First-principles data

compound & symmetry & method & result \\
\hline
Y₂Cu₃Ga₄Al & No. 115 & DFT-r2SCAN & 4p orbital population per Ga atom (occupied states) 2.5; band center ε_4p − E_F of occupied Ga states -2.98 eV; 3p orbital population per Al atom (occupied states) 2.3; band center ε_3p − E_F of occupied Al states -3.83 eV \\
MnOF & No. 12 & r2SCAN+U & stiffness matrix element C11 148 GPa; stiffness matrix element C12 13.3 GPa; stiffness matrix element C13 73.3 GPa; stiffness matrix element C22 446 GPa; stiffness matrix element C23 108 GPa; stiffness matrix element C33 290 GPa \\
Ca₃Pd₅Zn₂ & No. 127 & DFT-r2SCAN & electronic density of states at the Fermi level N(E_F) 0.40 per eV per atom \\
Ta2NbMn9 & P1 & DFT-r2SCAN & stiffness matrix element C44 87.9 GPa; stiffness matrix element C55 83.8 GPa; stiffness matrix element C66 108 GPa; stiffness matrix element C14 1.4 GPa; stiffness matrix element C15 -0.6 GPa; stiffness matrix element C16 -1.1 GPa \\